Computed values

hybrid DFT (HSE06) gives N_O point defect close to the interface of amorphous HfO2 on amorphous In3GaZn2O8 (6.4 Å into the amorphous In3GaZn2O8 from interface 1) (remark: one site in one model; a metastable level; the glass itself may hold the carrier; includes a wider rearrangement of the stack; this method missed its lab check) a defect level (+1/0) above EV of a-In3GaZn2O8 of 1.46 eV.
DFT (r2SCAN) predicts that V_O + S near the interface of a-Al2O3 on a-In3GaZn2O8 (0.4 Å into the amorphous Al2O3 from interface 1) (remark: one site in one model; a metastable level in HSE06; the same calculation in HSE06 missed its lab check) has a defect level (+2/+1) above EV of a-In3GaZn2O8 of 1.09 eV and a defect level (+1/0) above EV of a-In3GaZn2O8 of 0.62 eV.